Crystal  Space group  Theory  Result
EuBi2  I41/amd  r2SCAN+rVV10  compression modulus 44 GPa
orthorhombic Rb₃MoF₈  Cmc2₁, #36  r2SCAN+U  minimum molybdenum–fluorine bond distance d_min 1.94 Å; minimum rubidium–fluorine bond distance d_min 2.78 Å
monoclinic Ba₄BiAsI₂  P2/m, #10  r2SCAN+rVV10  hole effective mass along the b axis 0.45 m_0; m_h* along [101] 2.2 m_0
V4NiRh4  I4/mmm  r2SCAN meta-GGA  volume 13 Å3/atom
orthorhombic YFe₂Al₃  Cmcm, #63  r2SCAN meta-GGA  E_f -0.3 eV atom⁻¹
tetragonal BaTc₂F₁₁  I4/mcm, #140  r2SCAN meta-GGA  E_f -2.8 eV atom⁻¹
monoclinic AuU(PO₄)₂  C2/m, #12  r2SCAN+U  hole effective mass along the b axis 15 m_0; hole effective mass along a direction 13° from [101] 38 m_0
hexagonal Mg₃NiRu₂Sn₃  P6̄2m, #189  HSE06 hybrid DFT  calculated band gap 0.0 eV
Nb5B2S2  Cmce  r2SCAN meta-GGA  E_f -0.8 eV atom⁻¹
tetragonal Na₂Bi₅AuO₁₁  P4/mbm, #127  r2SCAN meta-GGA  effective hole mass parallel to the ab plane 3.4 m_0; effective hole mass along the crystallographic c axis 0.54 m_0
ScZr2In  P4/mmm  r2SCAN meta-GGA  number of 5p electrons per indium atom in filled states 2.6; mean energy of the filled indium 5p states measured from the Fermi level -2.19 eV
trigonal KNaUBr₆  P3̄1c, #163  r2SCAN+U shifted to the HSE06 gap  zero-frequency electronic refractive index 1.71; ion-clamped dielectric constant 2.93; refractive index n (λ = 589 nm) 1.75; static electronic birefringence 0.007; optical birefringence at 589 nm 0.009; Abbe number V_d 26